DFT results

With PBEsol+D3(BJ), we obtain for CsSnSb (P6₃mc, #186) an energy of formation of -0.37 eV per atom.
With MACE-MPA-0 (machine-learned potential), we obtain for TiCuAl (Imma, #74) an energy of formation of -0.33 eV per atom.
Calculations on MgHg₂S₃ (Cm, #8) (Cm ordering) with DFT (PBEsol) yield an energy of formation of -0.58 eV per atom.
Calculations on CaZn7O8 (P3m1) with r2SCAN+rVV10 (remark: doubtful: it includes the strain energy of another functional's geometry) yield an energy of formation of -1.85 eV per atom.
Calculations on W₂TiS₆ (P6̄m2, #187) with optB88-vdW (remark: doubtful: it includes the strain energy of another functional's geometry) yield an energy of formation of -1.14 eV per atom.
With AM05, we obtain for Y₂S₂Te (I4/mmm, #139) (remark: doubtful: it includes the strain energy of another functional's geometry) an energy of formation of -1.58 eV per atom.
Calculations on PdLi₈ (I4/mmm, #139) with MACE-MPA-0 (machine-learned potential) yield an energy of formation of -0.13 eV per atom.
With hybrid DFT (HSE06), we obtain for Mg3PbSe2Te2 (Fmm2) (remark: doubtful: it includes the strain energy of another functional's geometry) an energy of formation of -0.97 eV per atom.
With DFT (r2SCAN), we obtain for RuCoCu2Al6 (P3m1) an energy of formation of -0.42 eV per atom.
Calculations on CsFeF₆ (R3̄m, #166) with DFT (r2SCAN) yield an energy of formation of -2.36 eV per atom.
With DFT (PBEsol), we obtain for YCo₂Ga₂ (I4/mmm, #139) an energy of formation of -0.43 eV per atom.
Calculations on IrCo3Ni2 (Amm2) with DFT (LDA) (remark: doubtful: it includes the strain energy of another functional's geometry) yield an energy of formation of 0.06 eV per atom.
With MACE-MPA-0 (machine-learned potential), we obtain for URh₂Ga₂ (Fmmm, #69) an energy of formation of -0.46 eV per atom.
Calculations on ordered TiCoCuIn₀.₅Al₀.₅ (P4̄m2, #115) with DFT (r2SCAN) yield an energy of formation of -0.26 eV per atom.
With DFT (LDA), we obtain for Ba₄SiF₄ (C2/m, #12) (remark: doubtful: it includes the strain energy of another functional's geometry) an energy of formation of -2.77 eV per atom.
With SevenNet-l3i5 (machine-learned potential), we obtain for SrCu3InTe4 (Ama2) an energy of formation of -0.49 eV per atom.
Calculations on HfZrSnS₆ (R3̄, #148) with rev-vdW-DF2 yield an energy of formation of -1.26 eV per atom.
With DFT (PBEsol), we obtain for ε-Cu₃Sn (Pmmn, #59) an energy of formation of -0.02 eV per atom. Measurements on Cu3Sn (Pmmn) find a formation enthalpy of -32.8 kJ/mol (orthorhombic Cu3Ti type).
Calculations on V₂CrRh₅ (Cm, #8) with PET-OMat-S (machine-learned potential) yield an energy of formation of -0.28 eV per atom.
With optB86b-vdW, we obtain for Ca₃CdNb₂O₉ (P3̄m1, #164) (remark: doubtful: it includes the strain energy of another functional's geometry) an energy of formation of -2.78 eV per atom.
With DFT (LDA), we obtain for ZrCoNiZn (F222, #22) (remark: doubtful: it includes the strain energy of another functional's geometry) an energy of formation of -0.36 eV per atom.
Calculations on Pb₃S₂Te (P3̄m1, #164) (P3̄m1 ordered phase, 17% dissimilar pairs) with DFT (LDA) (remark: doubtful: it includes the strain energy of another functional's geometry) yield an energy of formation of -0.49 eV per atom.
Calculations on ZnPd2In (P63/mmc) with PET-OMat-S (machine-learned potential) yield an energy of formation of -0.37 eV per atom.
Calculations on Rb₂SnSe₂O₈ (R3̄m, #166) with DFT (PBEsol) yield an energy of formation of -1.23 eV per atom.